Computed values

Ti9Ta11Ge8C16 (R-3m) | r2SCAN meta-GGA | density 9.54 g/cm³ | energy above competing phases 29 meV/atom | cohesive energy 7.14 eV/atom | states at Fermi level 0.29 per eV per atom